We ran r2SCAN meta-GGA on Al6Au2Co5 in P4/mmm, tetragonal and found that its energy of formation is -0.47 eV/atom.

We ran r2SCAN+rVV10 on CuRbTe4W in I-4, tetragonal and found that its energy of formation is -0.31 eV/atom.

When Ni4O24Ta7V in P1, triclinic is calculated with r2SCAN+U, the energy of formation is -2.69 eV/atom.

When NaSr3SiS3 in I-43m is calculated with r2SCAN meta-GGA, the energy of formation is -1.80 eV/atom.

We ran r2SCAN meta-GGA on Lu2Mg3Pb3 in P63/mcm, hexagonal and found that its energy of formation is -0.32 eV/atom.

We ran r2SCAN meta-GGA on F6NdPr in P321, trigonal and found that its energy of formation is -4.45 eV/atom.

When face-centered cubic actinium (non-spin-polarized) is calculated with r2SCAN meta-GGA, the energy of formation is 0.00 eV/atom.

We ran r2SCAN meta-GGA on Au3Sb4Sm3 in I-43d, cubic and found that its energy of formation is -0.99 eV/atom.

We ran r2SCAN meta-GGA on Pd6SnY in Fm-3m, cubic and found that its energy of formation is -0.68 eV/atom.

When BGe2Nb5 in I4/mcm, tetragonal is calculated with r2SCAN meta-GGA, the energy of formation is -0.54 eV/atom.

In experiments on NaPO3 (phase not stated), the formation enthalpy is -288.6 kcal/mol (298 K). When NaPO3 in I41/a is calculated with r2SCAN meta-GGA, the energy of formation is -2.40 eV/atom.

We ran HSE06 hybrid DFT on Au2BeHfTe4 in P-42m, tetragonal and found that its energy of formation is -0.51 eV/atom.

When O4Pb2Th in I4/mmm, tetragonal is calculated with r2SCAN+rVV10, the energy of formation is -2.51 eV/atom.

We ran r2SCAN+rVV10 on F32GeMg3Zn12 in C2, monoclinic and found that its energy of formation is -2.81 eV/atom.

We ran r2SCAN+rVV10 on ZnBe3Te4 in P3m1 and found that its energy of formation is -0.45 eV/atom.

We ran r2SCAN meta-GGA on C2Sc3 in C2/m, monoclinic and found that its energy of formation is -0.58 eV/atom.